tetragonal Ni4ZrB4 in P42/nmc / DFT-r2SCAN / average QTAIM charge of Zr 1.86 e / average QTAIM charge of Ni -0.09 e / average QTAIM charge of B -0.38 e
monoclinic UCs2S3 in C2/m / DFT-HSE06 / computed Eg^dir 2.58 eV
tetragonal BiPt4Pd4 in I4/mmm / DFT-r2SCAN / absorption cross section per unit volume of a small sphere in water from 400 to 700 nm 14 μm²/μm³ / absorption cross section per unit volume of a small sphere in water from 700 to 1350 nm 3.1 μm²/μm³
monoclinic NaGeH in P21/m / DFT-r2SCAN / cell volume per atom 17.5 A^3/atom
tetragonal Al5LiSe8 in P-42m / r2SCAN+rVV10 / ΔHf -1.06 eV/atom
monoclinic Ni3Ag2F8 in C2/m / r2SCAN+U / modulus of elasticity in shear 16.1 GPa / elastic modulus 44.8 GPa / Poisson's ratio 0.39 / theoretical density 5.11 g/cm^3 / bulk modulus 66.6 GPa / universal elastic anisotropy index 1.2
cubic Ti4MgO8 in F-43m / DFT-HSE06 / computed Eg 1.13 eV
cubic SnSr6O8 in Fm-3m / DFT-r2SCAN / splitting of the top two valence bands 0.00 eV
rhombohedral Rh4CrGe2 in R-3m / DFT-r2SCAN / mean Cr Bader volume 9.1 Å^3 / mean Rh Bader volume 16.8 Å^3 / mean Ge Bader volume 12.7 Å^3
Rh4Zn3Ga in P4/mmm / DFT-r2SCAN / Rh–Ga nearest-neighbor distance 2.58 angstrom / Rh–Zn nearest-neighbor distance 2.58 angstrom
monoclinic Ca2BaF7 in C2/m / DFT-r2SCAN / Ca–F nearest-neighbor distance 2.32 angstrom / dNN(F–F) 2.37 angstrom / Ba–F nearest-neighbor distance 2.62 angstrom
orthorhombic NiBrCl in Pmn21 / r2SCAN+U+rVV10 / hole density-of-states effective mass 4.3 m₀ / valence band effective density of states Nv at 300 K 2.2e+20 cm⁻³ / valence-band separation Ev1 − Ev2 within the VBM spin channel 0.04 eV